DFT results

DFT (PBEsol) gives Pt5NiAs (space group P4/mmm) a volume of 15.2 Å³ per atom.

HSE06 hybrid DFT gives K2TlPO4 (space group Imm2) a formation energy of -2.06 eV per atom.

HSE06 hybrid DFT gives Cu6ZnGa (space group P-6m2) (remark: doubtful: it includes the strain energy of another functional's geometry) a formation energy of -0.10 eV per atom.

DFT-LDA predicts that ordered Cu2CaSi0.5Ge0.5S4 (space group Amm2) has a hole mass (harmonic mean over directions) of 0.744 m_e.

HSE06 hybrid DFT predicts that LiAlSiGeO6 (space group P2) (-0.5% biaxial strain in the (010) plane) has a mean electron effective mass of 0.51 electron masses.

r2SCAN meta-GGA predicts that Bi2LaInO6 (space group R3) has an onset of strong absorption (10 per μm) of 3.591 eV, a reflectance at 589 nm of 17.75 %, a refractive index at 589 nm of 2.456, an extinction coefficient at 589 nm of 0.000, a refractive index at 193 nm of 2.077 and an extinction coefficient at 193 nm of 1.395.

HSE12 gives Sb2AlNAs2 (space group P-3m1) a calculated band gap of 0.00 eV.

r2SCAN-L gives niobium disulfide (space group P63/mmc) a density of states within about 0.4 eV of the Fermi level of 0.605 states/eV per atom.